DFT results

BeZnSi2N4 in I-4 | r2SCAN | frequency shift per unit pressure of the highest Gamma-point phonon: 4.52 cm⁻¹ per GPa | Grüneisen constant of the highest-wavenumber vibration at the Brillouin zone centre: 1.13 | pressure slope dν/dP of the highest-wavenumber Raman band: 4.52 cm⁻¹ per GPa | γ_min for Γ-point modes with ω > 50 cm⁻¹: 0.44 | bulk modulus from hydrostatic compression: 224 GPa | maximum zone-center phonon frequency without the nonanalytic correction: 895 cm^-1
Sn3Se4 in Pbam | r2SCAN+rVV10 | D_calc: 5.58 g/cc | energy above the convex hull of competing phases: 36 meV atom⁻¹ | atomisation energy per atom: 3.46 eV per atom | electronic density of states at the Fermi level N(EF): 0.09 per eV per atom
Ca3Si4 in P6_3/m | r2SCAN | magnetic moment per atom: 0.00 Bohr magnetons per atom
AlGaCdTe4 in I-4 | r2SCAN | calculated minimum direct energy gap: 1.71 eV
AgNi8Sc3 in R3m, (10-11) surface | r2SCAN | γ_surf: 2.04 J/m^2
Mo3Zn2O8 in P6_3mc | G0W0@r2SCAN | offset of the lowest direct bandgap above the fundamental bandgap in one-shot GW before excitonic corrections: 0.03 eV
AuScGe in P6_3mc, (10-11) surface | LDA | γ_surf: 1.58 J/m^2
CaAl9ZrO18B in P6_3/m | r2SCAN | D_calc: 4.01 g/cc | energy above the convex hull of competing phases: -11 meV atom⁻¹ | atomisation energy per atom: 6.57 eV per atom [lab value: density = 4.01 g/cm³ (painite, printed as specific gravity)]
BiAuSr2 in Fm-3m | r2SCAN | magnetic moment per atom: 0.00 Bohr magnetons per atom
Zn3TeS2 in Cc | HSE06 | formation energy from the elements: -0.81 eV per atom
Hf3Nb2Ga3 in P63/mcm, (10-10) surface | r2SCAN | work function φ: 4.80 eV
RuPr2NaO6 in P2_1/c, double counting: following, kelvin: 600 | r2SCAN+DMFT at 600 K, paramagnetic (remark: 4f levels left out; 4f moments left out) | DMFT gap in the paramagnetic phase: 1.2 eV | largest long-time local moment (z component, paramagnetic DMFT): 2.34 Bohr magnetons | largest equal-time local moment ⟨m_z²⟩^(1/2) from dynamical mean-field theory (DMFT): 2.66 Bohr magnetons
AlMn2C in P6_3/mmc | r2SCAN+DMFT at 600 K with a fixed double counting | magnetic-ion character at the poorer band edge in DMFT, set to 0 if gapless or if a wide band determines the gap: 0.00 %
BaSiTe3 in P-1, (101) surface | r2SCAN+rVV10 (remark: perhaps lowered by a distortion) | γ_surf: 0.26 J/m^2
Hf5ScN6 in C2/m | r2SCAN | bulk elastic modulus: 271 GPa
AlZnPSe in R3m | AFQMC on cohesion (with the RPA's size correction) | cohesive energy from auxiliary-field quantum Monte Carlo: 3.59 eV per atom | correlation fraction of the cohesive energy (E_coh^corr/E_coh): 39 %